Q: What does DFT (PBEsol) give for Mg₂Ge₄TeS₂Se₃ in #8?
A: The electron effective mass m* is 0.21 m₀.

Q: What does DFT (LDA) give for BaPdO₃ (barium palladium oxide) in #186?
A: The electron effective mass m* is 1.32 m₀.

Q: What does DFT (r2SCAN) give for K₂AgOI in #123?
A: The electron effective mass m* is 0.33 m₀.

Task: estimate the PBEsol+U+D3 result for LiAgSO₄ in #82.
Answer: electron effective mass m* 0.63 m₀